Ti₂CuSb₃ in P4̄m2 by PBE → formation energy -0.30 eV/atom
KInTe₂ in I4̄m2 by HSE06 → calculated least direct gap 1.57 eV
TiTaN₃ in Pnma by r2SCAN → density 9.32 g/cm³, cohesive energy 6.68 eV/atom, states at Fermi level 0.08 per eV per atom
KCrSnS₄ in Pm by r2SCAN → net magnetic moment 0.00 μB/atom